First-principles data

crystal; space group; system; experiment; theory; remark; work function Φ [eV]
Fe₂GaAs; P2₁, No. 4; (100) slab, film 13.6 angstroms in thickness; -; LDA; doubtful; 4.72
fcc gold; -; (111) slab, film 14.1 angstroms in thickness; work function 5.3 eV (single crystal, (111) face); PBEsol; -; 5.33
CoMn; Pm3̄m, No. 221; (110) slab, film 4.0 angstroms in thickness; -; PBE; -; 4.61
SrGaAl₂Si; P3̄m1, No. 164; (112̄0) slab, film 6.3 angstroms in thickness; -; r²SCAN; -; 3.51